DFT results

Within MS2, neutral interstitial Ga in Ti2GaAs3 (P-6m2) (24-atom cell) (remark: doubtful: the cells may differ in a second way, such as a distortion that only some of them made, so their differences needn't come from the stated change) is found to have a DOS near E_F (about ±0.4 eV) of 0.455 states/eV per atom.

Within DFT (PBEsol), Sb on the Si site (next to 2 Mo, 6 Si, 3 Ti and 1 W) in Ti2WMoSi4 (Pmm2) (6.25% Sb) is found to have a DOS near E_F (about ±0.4 eV) of 0.510 states/eV per atom.

Within LDA (VWN), TiCoSi (P-62m) is found to have a DOS near E_F (about ±0.4 eV) of 0.750 states/eV per atom.

A neutral Te vacancy (next to 3 Sb and 3 Te) in GeSb2Te4 (R-3m) (28-atom cell) was studied in DFT (PBE), where its DOS near E_F (about ±0.4 eV) equals 0.525 states/eV per atom.